Computed values

r2SCAN meta-GGA gives Co<sub>4</sub>La [I4/mmm] a real part ε<sub>1</sub> of the complex permittivity for 633 nm light of -2.0 and an imaginary part of the dielectric function at 633 nm of 19.

r2SCAN meta-GGA predicts that Tm3Cu4Ge4 [Immm] has a real part ε<sub>1</sub> of the complex permittivity for 633 nm light of 6.4 and an imaginary part of the dielectric function at 633 nm of 19.

r2SCAN meta-GGA gives Ga<sub>5</sub>Mn<sub>2</sub>Zr [I4/mmm] a real part ε<sub>1</sub> of the complex permittivity for 633 nm light of 4.9 and an imaginary part of the dielectric function at 633 nm of 29.

r2SCAN meta-GGA predicts that TaTi<sub>3</sub>C [C2/m] has a real part ε<sub>1</sub> of the complex permittivity for 633 nm light of 1.7 and an imaginary part of the dielectric function at 633 nm of 19.

r2SCAN meta-GGA gives Zr7Ta [Fm-3m] a real part ε<sub>1</sub> of the complex permittivity for 633 nm light of -6.5 and an imaginary part of the dielectric function at 633 nm of 18.

r2SCAN meta-GGA gives Ni<sub>5</sub>Ba<sub>2</sub>Ge<sub>4</sub> [C2/m] a real part ε<sub>1</sub> of the complex permittivity for 633 nm light of -1.2 and an imaginary part of the dielectric function at 633 nm of 13.

r2SCAN meta-GGA predicts that RbKIn₂Pb₂ [P4mm] has a real part ε<sub>1</sub> of the complex permittivity for 633 nm light of 5.6 and an imaginary part of the dielectric function at 633 nm of 11.

r2SCAN meta-GGA predicts that CrTiSi [P-62m] has a real part ε<sub>1</sub> of the complex permittivity for 633 nm light of 5.7 and an imaginary part of the dielectric function at 633 nm of 23.

r2SCAN meta-GGA gives ZnAgZr<sub>4</sub> [P4/mmm] a real part ε<sub>1</sub> of the complex permittivity for 633 nm light of -1.2 and an imaginary part of the dielectric function at 633 nm of 23.

r2SCAN meta-GGA predicts that Sc2AgC [R-3m] has a real part ε<sub>1</sub> of the complex permittivity for 633 nm light of 3.5 and an imaginary part of the dielectric function at 633 nm of 13.

r²SCAN+rVV10 gives In5SnBi2 [Pbam] a real part ε<sub>1</sub> of the complex permittivity for 633 nm light of -32 and an imaginary part of the dielectric function at 633 nm of 25.

r2SCAN meta-GGA gives AlCu<sub>2</sub>Ac [R-3m] a real part ε<sub>1</sub> of the complex permittivity for 633 nm light of -14 and an imaginary part of the dielectric function at 633 nm of 16.

r2SCAN meta-GGA predicts that Pd<sub>8</sub>GeAs<sub>2</sub> [C2/m] has a real part ε<sub>1</sub> of the complex permittivity for 633 nm light of -3.6 and an imaginary part of the dielectric function at 633 nm of 19.

r2SCAN meta-GGA predicts that Sc6AlAs2 [P-62m] has a real part ε<sub>1</sub> of the complex permittivity for 633 nm light of 1.3 and an imaginary part of the dielectric function at 633 nm of 19.

r2SCAN meta-GGA gives PdYAs<sub>2</sub> [I4/mmm] a real part ε<sub>1</sub> of the complex permittivity for 633 nm light of -3.3 and an imaginary part of the dielectric function at 633 nm of 11.

r2SCAN meta-GGA predicts that AuPd<sub>2</sub>Nb [Pm] has a real part ε<sub>1</sub> of the complex permittivity for 633 nm light of 7.9 and an imaginary part of the dielectric function at 633 nm of 30.

r2SCAN meta-GGA predicts that AlNi<sub>12</sub>Sb<sub>3</sub> [P4/mmm] has a real part ε<sub>1</sub> of the complex permittivity for 633 nm light of -12 and an imaginary part of the dielectric function at 633 nm of 23.

r2SCAN meta-GGA gives tricopper silicide [Fm-3m] a real part ε<sub>1</sub> of the complex permittivity for 633 nm light of 7.3 and an imaginary part of the dielectric function at 633 nm of 11.

r2SCAN meta-GGA predicts that ZnPdTi [P6<sub>3</sub>/mmc] has a real part ε<sub>1</sub> of the complex permittivity for 633 nm light of -7.6 and an imaginary part of the dielectric function at 633 nm of 29.

r²SCAN+rVV10 predicts that HfAgRbTeSeS [P2<sub>1</sub>/m] has a real part ε<sub>1</sub> of the complex permittivity for 633 nm light of 9.7 and an imaginary part of the dielectric function at 633 nm of 1.8.

r2SCAN meta-GGA gives Ga<sub>2</sub>AuMg<sub>8</sub> [Immm] a real part ε<sub>1</sub> of the complex permittivity for 633 nm light of -18 and an imaginary part of the dielectric function at 633 nm of 38.

r²SCAN+rVV10 gives Sr<sub>6</sub>Ge<sub>2</sub>ON [Fm-3m] a real part ε<sub>1</sub> of the complex permittivity for 633 nm light of 8.3 and an imaginary part of the dielectric function at 633 nm of 1.4.

r2SCAN meta-GGA predicts that Rh<sub>2</sub>YbSiP [I4mm] has a real part ε<sub>1</sub> of the complex permittivity for 633 nm light of -3.1 and an imaginary part of the dielectric function at 633 nm of 17.

r2SCAN meta-GGA predicts that Zr<sub>2</sub>Mg<sub>2</sub>Sc [I4/mmm] has a real part ε<sub>1</sub> of the complex permittivity for 633 nm light of -4.5 and an imaginary part of the dielectric function at 633 nm of 25.